CaB4O7 (P21/c): calculated and measured properties

Formation energy. Calculations give -2.797 eV/atom with HSEsol, -2.802 eV/atom with r2SCAN, -2.839 eV/atom with r²SCAN+rVV10, -2.94 eV/atom with LDA, -2.828 eV/atom with r²SCAN+D4, -2.669 eV/atom with MS2, -2.724 eV/atom with HSE06, -2.821 eV/atom with optB88-vdW, -2.602 eV/atom with BEEF-vdW, -2.465 eV/atom with RPBE, -2.724 eV/atom with PBE0, -2.83 eV/atom with SCAN, -2.606 eV/atom with PBE and -2.745 eV/atom with optB86b-vdW. In the lab it is -798.8 kcal/mol, or -2.887 eV/atom (formation enthalpy, single crystal, 298 K), -3360.3 kJ/mol, or -2.9023 eV/atom (formation enthalpy, single crystal, 298 K) and -3488 kJ/mol, or -3.013 eV/atom (formation enthalpy, 298 K).